Computed values

- BaSi2 (R-3m): DFT (r2SCAN) DOS near E<sub>F</sub> (about ±0.4 eV) 0.304 states/eV per atom
- RhCo<sub>3</sub>Ni<sub>2</sub> (11-20) surface (P3m1), t<sub>film</sub> = 5.1 Å: vdW-DF-C09 (remark: doubtful: it includes the strain energy of another functional's geometry) surface energy σ 3.22 J/m^2
- Y<sub>3</sub>Pd<sub>2</sub> (P4/mbm): MEAM (force field) lowest ω<sub>opt</sub>(Γ) (< 0 if imaginary) 96.39 cm⁻¹
- Zr<sub>6</sub>PdIn (100) surface (I4/mmm), t<sub>film</sub> = 8.8 Å: HSE12s (remark: doubtful: it includes the strain energy of another functional's geometry) surface energy σ 1.58 J/m^2